Calculated properties

| Crystal | Space group | Method | Stiffness matrix element C44 [GPa] | Polycrystalline Poisson's ratio ν (Hill average) | Longitudinal sound velocity vl (polycrystalline) [km s⁻¹] | Aggregate shear-wave velocity VS [km s⁻¹] | Debye characteristic temperature from elastic data [K] |
|---|---|---|---|---|---|---|---|
| CaWSe4 | I4_1/a | PET-MAD-S 1.6 (machine-learned potential) | 12.39 | 0.336 | 3.239 | 1.612 | 178.5 |
| NaInTe2 | R-3m | DFT-PBEsol | 17.56 | 0.267 | 3.176 | 1.791 | 191.6 |